formula & symmetry & case & method & remark & result \\
\hline
triclinic Y₃CuAl₃ & #2 & neutral copper vacancy (VCu), 28-atom host supercell, chemical potentials taken from the elemental phases & PBEsol & - & defect formation energy 1.78 eV \\
MoPt2SiGe2 & Pmc21 & (010) surface, 9.3 Å film & HISS & - & density of states within about 0.2 eV of the Fermi level 0.308 states/eV per atom \\
Na5MoNO4 & Cmcm & Ge substituting for N, 1 in 4 & AK13 & - & net spin moment of the cell 1 μB; largest spin moment on one atom 0.392 μB \\
tetragonal NbWMo₂Si₈ & #139 & - & HSE06 & - & density of states within about 0.4 eV of the Fermi level 0.183 states/eV per atom \\
LiS & Fmmm & - & optB88-vdW & - & hole mass (harmonic mean over directions) 0.855 m_e \\
Hf₂Zr₂S₅Te₃ & - & chlorine-on-sulfur substitution (ClS) (site 3 of 5) in a sheet, sublattice concentration 1/15 & PBEsol & - & density of states within about 0.4 eV of the Fermi level 0.262 states/eV per atom \\
cubic NiAu₇ & #225 & silver-on-gold substitution (AgAu) (next to 10 Au and 2 Ni), sublattice concentration 1/28 & PBEsol & - & substitution energy -0.09 eV \\
Ti6Ga2C & P-62m & Ta substituting for Ti (14-fold site), 1 in 18 & HSE06 & - & substitution energy 0.22 eV \\
A15 V₃Pd & - & - & r2SCAN & - & bulk modulus 212 GPa \\
monoclinic Y₅TiN₆(010) surface & #12 & t_film = 10.1 Å & HISS+SOC & - & density of states within about 0.2 eV of the Fermi level 0.229 states/eV per atom \\
orthorhombic Ba₂CaS₃ & #71 & - & PET-MAD-S 1.6 (machine-learned potential) & - & bulk modulus 49 GPa \\
tetragonal VWGe₄(110) surface & #123 & t_film = 9.3 Å & HSE06 & doubtful & work function 4.40 eV \\
monoclinic Sn₂Ge₃SiC₂ & #6 & - & PET-OMat-S (machine-learned potential) & doubtful: the cell and its end members may not have kept one structure & energy of mixing from Ge5SiC2 and Sn5SiC2 in the Pm structure 8.391 meV/atom \\
Ga3Al4P4As3 & R3m & neutral As-on-Ga antisite (site 1 of 3), 42-atom cell, from the pure elements & r2SCAN+D3(BJ)-ATM & - & defect formation energy 2.67 eV \\
CaMo2O4 & Cmcm & neutral Ca vacancy, 42-atom cell, from the pure elements & HSE06 & doubtful: it includes the strain energy of another functional's geometry & defect formation energy 3.11 eV \\
tetragonal Ni₃CuAl₂ & #123 & - & PET-OMat-S (machine-learned potential) & - & volume 11.7 Å³/atom \\